crystal  space group  system  theory  result
Ruddlesden-Popper ZrSr2O4  -  ε_biax = -4.5% in the (001) plane, all other strains zero  rigid-ion Morse (force field)  ΔE vs. the undeformed cell 83.10 meV atom⁻¹; average in-plane stress (tensile positive) -21.56 GPa
stannite copper cadmium tin selenide  No. 121  +3% isotropic strain within the (001) plane  DFT (PBE)  ΔE vs. the undeformed cell 6.834 meV atom⁻¹
fluorite calcium difluoride  -  +0.75% strain applied along the [110] axis  r2SCAN meta-GGA  ΔE vs. the undeformed cell 0.142 meV atom⁻¹; axial stress under uniaxial loading (tensile positive) 0.770 GPa
tetragonal Th3Si2  No. 127  -2% isotropic strain within the (100) plane  SevenNet-l3i5 (machine-learned potential)  ΔE vs. the undeformed cell 8.639 meV atom⁻¹; average in-plane stress (tensile positive) -2.736 GPa